{"formula": "Si jump Si²⁺ → O → Si³⁺ in Si(110)/SiO2 interface model D (across no. 12, Si-O-Si bond angle of 134°, strain ε = -0.1%)", "xc": "r2SCAN (VASP, on a learned potential's structure, mesh: 2)", "migration barrier [eV]": 1.11}
{"formula": "Ga jump along Si(0)-Si(II)-O in model E of the Si(110)–SiO2 interface (entry no. 32, Si-Si distance 2.33 Å, Si-O-Si angle 138°)", "xc": "HSE06 (VASP, on relaxed structures, hybrid on mesh: True, test path: True)", "migration barrier [eV]": 0.53}
{"formula": "interfacial B migration in Si(110)/SiO2 (model B, path Si⁰-Si¹⁺-O, entry 29: r(Si-Si) = 2.41 Å, θ(Si-O-Si) = 133°)", "xc": "HSE06 (VASP, on relaxed structures, arrangements: 3, test path: True)", "migration barrier [eV]": 0.51}
{"formula": "Li diffusion via the O-Si⁴⁺-O path at the SiO2/Si(001) interface (model A, +1.0% strain, q = +1, around 30, ∠Si-O-Si = 161° and 154°)", "xc": "HSE06 (VASP, on relaxed structures, arrangements: 3, test path: True)", "migration barrier [eV]": 0.94}